a collision-limit estimate on CCSD(T)//PBE0-D3(BJ) predicts that the gas-phase reaction CuCp(vtms) → CuCp + SiMe3(vinyl) (vtms: vinyltrimethylsilane) (remark: not checked against measurements) has a log10 of an upper bound on the high-pressure rate constant in s⁻¹ at 200 °C of -4.4, a log10 of an upper bound on the high-pressure rate constant in s⁻¹ at 300 °C of -0.3 and a log10 of an upper bound on the high-pressure rate constant in s⁻¹ at 400 °C of 2.5.

a collision-limit estimate on ωB97M-V//PBE0-D3(BJ) predicts that the gas-phase reaction SnH2(NCMe) → SnH2 + MeCN (NCMe: acetonitrile) (remark: not checked against measurements) has a log10 of an upper bound on the high-pressure rate constant in s⁻¹ at 200 °C of 10.1, a log10 of an upper bound on the high-pressure rate constant in s⁻¹ at 300 °C of 11.2 and a log10 of an upper bound on the high-pressure rate constant in s⁻¹ at 400 °C of 11.9.

a collision-limit estimate on ωB97M-V//PBE0-D3(BJ) gives the gas-phase reaction PMe2(OtBu) → PMe2 + OtBu (remark: not checked against measurements) a log10 of an upper bound on the high-pressure rate constant in s⁻¹ at 200 °C of -20.0, a log10 of an upper bound on the high-pressure rate constant in s⁻¹ at 300 °C of -13.0 and a log10 of an upper bound on the high-pressure rate constant in s⁻¹ at 400 °C of -8.2.

a collision-limit estimate on CCSD(T)//PBE0-D3(BJ) gives the gas-phase reaction PtF → Pt + F (remark: not checked against measurements; spin-orbit coupling is treated only roughly; a ground state's spin is unsure) a log10 of an upper bound on the high-pressure rate constant in s⁻¹ at 200 °C of -16.6, a log10 of an upper bound on the high-pressure rate constant in s⁻¹ at 300 °C of -11.1 and a log10 of an upper bound on the high-pressure rate constant in s⁻¹ at 400 °C of -7.1.